{"formula": "Mg2Au2Bi", "sg": "#127", "xc": "DFT-r2SCAN", "formation energy per atom [eV/atom]": -0.4}
{"formula": "TlAgTeO3", "sg": "#45", "xc": "r2SCAN+rVV10", "formation energy per atom [eV/atom]": -0.8}
{"formula": "AgIn3", "sg": "R-3m", "xc": "DFT-r2SCAN", "formation energy per atom [eV/atom]": 0.0}
{"formula": "SrEuH2I2", "sg": "#99", "xc": "r2SCAN+rVV10", "formation energy per atom [eV/atom]": -1.4}
{"formula": "LaPd5Ag2", "sg": "#139", "xc": "DFT-r2SCAN", "formation energy per atom [eV/atom]": -0.4}
{"formula": "Ca3Zn2Sn", "sg": "Cmmm", "xc": "DFT-r2SCAN", "formation energy per atom [eV/atom]": -0.4}
{"formula": "Li3PbF7", "sg": "#8", "xc": "DFT-r2SCAN", "formation energy per atom [eV/atom]": -2.7}
{"formula": "KNi2P2", "sg": "#12", "xc": "DFT-r2SCAN", "formation energy per atom [eV/atom]": -0.6}